Compound, Symmetry, Functional, States at the Fermi level [per eV per atom]
orthorhombic Na₃PoS₂, Ibam, r2SCAN+rVV10, 0.38
trigonal AlBZn, P3m1, DFT-r2SCAN, 0.18
orthorhombic NiSi₃Y₃, Imm2, DFT-r2SCAN, 0.53
orthorhombic Ir₂ScY, Cmmm, DFT-r2SCAN, 0.31
tetragonal Au₄Ca₂Ga₃Sb, P4̄m2, DFT-r2SCAN, 0.44
tetragonal LaNiPRhSb, P4/nmm, DFT-r2SCAN, 0.36
tetragonal RuZn₃, I4/mmm, DFT-r2SCAN, 0.20
Sc4NbN5, Immm, DFT-r2SCAN, 0.19
Ru2Rh3Pt4, C2/m, DFT-r2SCAN, 1.18
rhombohedral Ba₆Ca₈Sr, R3̄, DFT-r2SCAN, 0.68
tetragonal B₂Ru₅VZr₂, P4/mbm, DFT-r2SCAN, 0.30
tetragonal GeMnRh₄Zn₂, P4/mmm, DFT-r2SCAN, 0.43
triclinic La₁₃Zn₂, P1̄, DFT-r2SCAN, 1.17
Y6In5Al, Cmmm, DFT-r2SCAN, 0.46
hexagonal Pd₂Sr, P6₃/mmc, DFT-r2SCAN, 0.22
Zr2Ru5GaSi2, P4/mbm, DFT-r2SCAN, 0.34
monoclinic C₂SeY₂, C2/c, DFT-r2SCAN, 0.25
hexagonal N₂ScTa, P6₃/mmc, DFT-r2SCAN, 0.007
monoclinic AcCs₃Te₆Th₂, C2/m, r2SCAN+rVV10, 0.58
Y5Sn3Ge, P63/mcm, DFT-r2SCAN, 0.49
Co3PtAl4, P4/mmm, DFT-r2SCAN, 0.24
monoclinic AuIrLaSn₂, P2₁/m, DFT-r2SCAN, 0.49
cubic Ni₄UZn, F4̄3m, DFT-r2SCAN, 1.06
hexagonal Fe₃Si, P6₃/mmc, DFT-r2SCAN, 0.56
rhombohedral LaN₂Ta, R3̄m, DFT-r2SCAN, 0.36
Ti4Cu3Zn2, C2/m, DFT-r2SCAN, 0.65
trigonal CaLaMg₂Sn₂, P3̄m1, DFT-r2SCAN, 0.35
cubic NNbTi₃, Pm3̄m, DFT-r2SCAN, 0.55
orthorhombic IrMn₅V₆, Immm, DFT-r2SCAN, 0.53
monoclinic Na₂O₆OsTl₃, C2/m, DFT-r2SCAN, 0.20
cubic AuBi, Fm3̄m, r2SCAN+rVV10, 0.46
tetragonal Al₄GaLa₂Pt₃, P4̄m2, DFT-r2SCAN, 0.63